Calculated properties

Q: What does HSE give for a random alloy of Bi2O2Te0.875Se0.125 (space group I4/mmm)?
A: The lowest direct bandgap E_g^dir at the computed k-points is 1.77 eV and the calculated band-gap bowing is -0.56 eV.